r2SCAN run on AlIn2Mg in I-4m2, +3% (001) biaxial strain, out-of-plane dimension fixed (remark: without LO-TO splitting) finished: highest phonon wavenumber at q = 0 (without LO–TO splitting) = 177 cm-1